orthorhombic HfO₂ (hafnium oxide) (Pca2₁, no. 29), (Al_Hf–N_O) defect complex, charge +1, spin 1/2, on the O site with 3 Hf at a mean 2.10 Å, about C1 symmetry, nucleus: Hf with 7 O at 2.05 to 2.27 Å, 3.06 Å from the atom with the most spin by HSE06 (remark: the electron may be partly the host's own; the isotropic part lacks core polarization) -> isotropic hyperfine coupling constant of ¹⁷⁷Hf 26.6 MHz, ¹⁷⁷Hf anisotropic hyperfine parameter b (A∥ = a + 2b) 2.21 MHz
SiH2I adsorbed on Co/Si-terminated CoSi(100) precovered with 4.3 PF3 per nm², 1.17 nm² cell by rev-vdW-DF2 (remark: this method missed its lab check on clean surfaces) -> E_f [SiH₄(g)/HI(g)/H₂(g) reference] -1.52 eV, change in adsorption energy relative to the clean surface (positive = weaker binding) 1.21 eV
the second intermediate in the aqueous cleavage of the Ge-O bond of Ge(OH)3-OSiH3 (a cluster model of SiGe's oxide) by water, 4 further explicit waters, in pure water, associative path; at this point: adduct by ωB97M-V/SMD//B3LYP-D4 -> Ge(central)–O(leaving) Wiberg index 0.54, intrinsic atomic orbital partial charge on the central germanium atom 1.71 e, IAO-derived partial atomic charge on the O being displaced -0.99 e
bare Ru(0001), one impact of a neutral 75 eV Ar atom, incident along the normal, on a line that passes 0.77 Å from Ru at the top and 1.30 Å from Ru 2.0 Å below the top, slab at 0 K, depths below the host's highest atom, negative above it by r²SCAN molecular dynamics (remark: one trajectory, not a mean) -> instantaneous penetration depth of the projectile at 19.6 fs -0.75 Å, instantaneous penetration depth of the projectile at 25 fs -0.50 Å, instantaneous penetration depth of the projectile at 42.8 fs -0.80 Å, instantaneous penetration depth of the projectile at 59.3 fs -1.85 Å, instantaneous penetration depth of the projectile at 74.7 fs -3.02 Å, instantaneous penetration depth of the projectile at 89.9 fs -4.18 Å
aqueous cleavage of the Si-Cl bond of Si(SiH3)3-Cl (a cluster model of silicon after a halogen's etch) by HO2⁻ (keeping its O-O bond), 3 further explicit waters, etchant at 1 mol/L, associative path by ωB97M-V/C-PCM//B3LYP-D4 (remark: this method missed its lab check; the change with temperature is unreliable; rough, as its top isn't a saddle) -> lg(k/s⁻¹) per bond from Eyring theory at 80 °C and c(etchant) = 1 mol/L 8.6
Ta(CH₃)₃Cl₂ adsorbed on a silicon-terminated TaSi₂(101̄2) slab precovered with 13.8 hydrogen atoms per nm², 1.53 nm² cell by RPBE//rev-vdW-DF2 (remark: the same calculation in rev-vdW-DF2 missed its lab check on clean surfaces; it binds differently on the clean surface) -> change in adsorption energy relative to the clean surface (positive = weaker binding) -0.51 eV
free-standing (101) slab of tetragonal (P42/nmc) Hf₀.₅Zr₀.₅O₂ with 5 cation layers, indexed on a 3.6 × 3.6 × 5.2 Å cell, Hf and Zr in alternate planes, with 4 × (O replaced by NH) on each face per 45 Å² cell by r²SCAN+rVV10 (remark: not checked against measurements; sensitive to the arrangement of H) -> ECoN in cation layer 1 (numbered from the side with the higher vacuum level) 5.8, ECoN in cation layer 2 (numbered from the side with the higher vacuum level) 6.3
clean Si(001)-2×1, calculated in a cell of four dimers, neutral N atom on Si's site, 1.18 nm² cell by r²SCAN+rVV10 (remark: this method missed its lab check; includes a rearrangement of the surface; the dopant has lost some of that site's bonds) -> ΔE_seg (L9 → L2), <0 favourable -1.20 eV
bimolecular gas-phase abstraction step Cl + IrH(PF₃)₄ → Ir(PF₃)₄ + HCl by r²SCAN-D4//ωB97X-D3(BJ) (remark: the same calculation in ωB97M-V missed its lab check on activation energies; strong spin-orbit coupling is left out) -> enthalpy of activation at 298 K (doublet pathway, from separated reactants) -69.7 kJ/mol
Ge transport along the Σ11 (113)/[11̄0] symmetric tilt grain boundary in face-centred cubic Rh by PBEsol (remark: the same calculation in r2SCAN missed its lab check) -> ΔE for moving the solute from its most stable bulk Rh site to the segregation site (negative = downhill) -0.32 eV
amorphous Al₂O₃ capped with amorphous ZrO₂, O atom (bonded to 4 Zr at 2.06 to 2.38 Å; 3.3 Å from the defect's centre; 2.6 Å into the amorphous ZrO2 from the interface) at interstitial H (charge +1; 2.4 Å into the amorphous ZrO2 from the interface) in a stack by HSE06 ΔSCF (remark: atoms' shifts narrowly missed their lab check; one small model of the interface) -> E_B − ⟨E_B⟩ for O 1s (average taken inside the amorphous ZrO₂ without the defect) 0.95 eV
bare InAs(110), surface In atom (bonded to 3 As, and to Cl of the adsorbate; 0.3 Å below the adsorbate-free surface's top heavy atom) beside the adsorbed product of the step MoO2Cl2 → MoO2Cl* + Cl*, coverage 0.64 per nm² by r²SCAN ΔSCF on r²SCAN+rVV10 geometries (remark: its lab check passed, but had no case like this; its calibration, in a metal, may not carry over; the product may have lower forms) -> In 3d5/2 binding energy (referenced to the vacuum level of the adsorbate-free surface, calibrated to one measured line) 449.20 eV
SiH₃SiH₂ at Ni-terminated Ni₂Si(100) (δ phase, b < a < c axis convention) precovered by 2.9 PF₃ per nm², 1.05 nm² cell by r²SCAN+rVV10//rev-vdW-DF2 (remark: the same calculation in rev-vdW-DF2 missed its lab check on clean surfaces; the layer rearranges into a higher form than its reference, and a lower one may exist) -> energy of formation from SiH₄(g) and H₂(g) -2.75 eV
clean m-ZrO₂(1̄11), surface Zr atom (bonded to 6 O, and to Cl of the adsorbate; 1.3 Å below the adsorbate-free surface's top heavy atom; one of 4 alike) beside reacted SiMeCl3 (split into CH3Cl2Si (on O and Zr) and Cl (on Zr)), coverage 0.75 per nm² by PBEsol ΔSCF on r²SCAN+rVV10 geometries (remark: its lab check passed, but had no case like this; other products may be lower; less sure for a transition metal in a compound) -> Zr 3d5/2 core-level shift with respect to the substrate line 0.07 eV
α-Bi₂Se₃, Mo_Bi, with the pure elements as reservoirs by rev-vdW-DF2 with HSE06 band edges (remark: not checked against measurements) -> formation energy with the Fermi level at midgap 1.00 eV, thermodynamically stable charge state at E_F = E_VBM + E_g/2 1 e
cubic BN (F4̄3m, no. 216), N_B, net spin 1 μB at charge +1 and 0 μB at charge 0 by r2SCAN (remark: this method missed its lab check) -> (0/+) donor level above the valence band 2.35 eV, (0/+) donor level below the conduction band 2.65 eV
hydroxylated rutile SnO2(110), with 4.7 terminal OH and 4.7 bridging OH per nm², ordered monolayer of the aminosilane C12H29NSi (O-H* + R-SiMe2(NMe2) → O-SiMe2R* + HNMe2, R = octyl), 3.11 molecules per nm², 2 per cell by rev-vdW-DF2 (remark: this kind of calculation missed its lab check; sensitive to the slab's thickness) -> SAM thickness (uncoated surface's top atom to molecules' top atom, H atoms excluded) 10.8 Å
Nb interstitial in a-Ru₈₀P₂₀, relaxed from the largest voids, mean over sites by r2SCAN (remark: a learned potential made the glass) -> Bader charge of Nb at the saddle point of the lowest-barrier hop 1.34 e, Bader volume of Nb at the transition state of the easiest hop 12.6 Å3, on-site magnetic moment of niobium at the saddle point of the lowest-activation-energy hop 0 μ_B, distance from Nb to its nearest atom at the easiest hop's saddle 2.51 Å
gas-phase SiH₂Cl₂ activation by Mo(C₆H₆)(CO)₂ through oxidative addition to yield Mo(SiH₂Cl)(C₆H₆)Cl(CO)₂ by ωB97M-V//ωB97X-D3(BJ) (remark: this method missed its lab check on transition metals' reaction enthalpies; the path may end in a higher isomer of the product) -> reaction enthalpy ΔH_r (298 K) -112.3 kJ/mol, Gibbs free energy of the products relative to the reactants at 100 °C and 1 bar -45.8 kJ/mol, Gibbs free energy of the products relative to the reactants at 200 °C and 1 bar -27.5 kJ/mol, Gibbs free energy of the products relative to the reactants at 300 °C and 1 bar -9.4 kJ/mol, Gibbs free energy of the products relative to the reactants at 400 °C and 1 bar 8.6 kJ/mol
CH₃CH(CH₃)OH adsorbed on Ir(111) precovered with 2.5 Me-amd per nm², 1.61 nm² cell, Me-amd: N,N'-dimethylacetamidinate by rev-vdW-DF2 -> net charge of the adsorbed species by Bader analysis -0.08 e, adsorbate-induced work function change 0.20 eV, highest adsorbate normal-mode frequency (harmonic approximation) 3295 1/cm
the gas-phase ion-pair formation e⁻ + SiF(OMe)3 → SiF(OMe)2⁺ + OCH3⁻ + e⁻ by CCSD(T)//ωB97X-D3(BJ) (remark: not checked against measurements) -> thermochemical onset at 0 K 10.73 eV
hexagonal V₂AlC (vanadium aluminum carbide) (P6₃/mmc, no. 194), interstitial rhenium (Reᵢ) diffusion by optB86b-vdW on r²SCAN geometries (remark: not checked against measurements) -> migration barrier within the (001) plane 0.69 eV, E_m (3D), upper bound 4.82 eV, highest saddle-point energy along the Re diffusion path relative to bulk Re 4.67 eV
amorphous AlOF, ligand transfer F* + HCOOH → HCOO* + HF, which hands HCOO to a top Al atom (originally bonded to 4 F and 2 O), 1.39 nm² cell by r²SCAN+rVV10 (remark: one site of one small amorphous model; other bonds change too; the starting site has a lower form) -> ΔE_ZPE for the barrier measured from the adsorbed state -0.10 eV, ZPE correction to E_ads before reaction 0.06 eV
a-GaZnO (Ga:Zn = 5:1), O atom (bonded to 2 Ga and 1 Zn at 1.84 to 2.02 Å), defect-free, quenched sample 6 by HSE06 on r²SCAN geometries (remark: such values missed their lab check; a learned potential made the glass) -> ¹⁷O quadrupolar coupling constant C_Q 5.63 MHz
amorphous Al2O3 between TiN(001) electrodes, O atom (bonded to 3 Al at 1.73 to 1.82 Å; 2.6 Å from the defect's centre; 3.7 Å into the amorphous Al2O3 from the electrode's outer plane) at N on O's site (2.1 Å into the amorphous Al2O3 from the electrode's outer plane) in a stack by PBEsol ΔSCF on r²SCAN geometries (remark: atoms' shifts narrowly missed their lab check; one small model of the interface; the stack has a lower, rebuilt form) -> change in the same atom's O 1s binding energy on introducing the defect -0.41 eV, initial-state O 1s binding energy shift relative to the same atom in the defect-free structure -0.39 eV, screening part of the defect-induced O 1s core-level shift (same atom, with vs. without the defect) -0.02 eV
C on N's site with added H near the interface of Si3N4 on the polar faces of GaN, 6.0 Å into the GaN from interface 2, the N face, (000-1), of GaN against Si3N4 by HISS (remark: one site in one model; shallow levels aren't counted) -> charge state stable throughout the band gap of GaN 0.00 e
the gas-phase dissociative electron attachment e⁻ + CF3CHFCF3 → CF3CHF⁻ + CF3, parent molecule: 1,1,1,2,3,3,3-heptafluoropropane by CCSD(T)//ωB97X-D3(BJ) (remark: not checked against measurements) -> thermochemical onset at 0 K 2.54 eV
cubic In₃AlAs₄ (indium aluminum arsenide) (P4̄3m, no. 215), Li_Al, an ordered alloy by HSE06 -> d_min(Li–As), q = -2 2.45 Å, displacement of Li from the lattice site in charge state -2 0.02 Å
α-Al₂O₃(0001) bearing 15.3 bridging OH per nm² (hydroxylated), reaction O-H* + AlMeCl2 → O-AlCl2* + CH4 (first ligand exchange), 1.37 nm² cell by transition-state theory on rev-vdW-DF2//r²SCAN+rVV10 (remark: r2SCAN+rVV10 missed its lab check on barriers) -> log10 k for the surface reaction of the adsorbed reactant (k in s⁻¹, 100 °C) 4.3, log10 k for the surface reaction of the adsorbed reactant (k in s⁻¹, 200 °C) 6.3, log10 k for the surface reaction of the adsorbed reactant (k in s⁻¹, 300 °C) 7.6, log10 k for the surface reaction of the adsorbed reactant (k in s⁻¹, 400 °C) 8.5
gaseous BCl2(hmds)⁻, doublet, anion of: (bis(trimethylsilyl)amino)dichloroborane by ωB97X-D3(BJ) (remark: the ion is at best metastable) -> zero-point energy correction 6.400 eV
missing Si atom near the Al₂O₃/4H-SiC(0001) interface, 5.9 Å into the 4H-SiC from interface 1, the Si face, (0001), of 4H-SiC against Al2O3, at a site bonded to 4 C by TASK (remark: one site in one model; the same calculation in HSE06 missed its lab check) -> U_eff (q = -2) 0.34 eV, U_eff (q = -3) 0.50 eV
orthorhombic PdSi (palladium silicide) (Pnma, no. 62), freestanding (010) thin film (t = 0.17 nm), 1 atomic layer, 300 K, current along [001] by RPBE on rescaled r²SCAN geometries (remark: not checked against measurements; as cut, the layer is separate chains rather than a bonded sheet; partly reconstructed from the ideal cut) -> Sharvin conductance per unit width with E_F shifted by -0.2 eV 2.40 G₀/nm, Sharvin conductance per unit width with E_F shifted by -0.1 eV 2.07 G₀/nm, Sharvin conductance per unit width with E_F shifted by +0.1 eV 0.900 G₀/nm, Sharvin conductance per unit width with E_F shifted by +0.2 eV 0.822 G₀/nm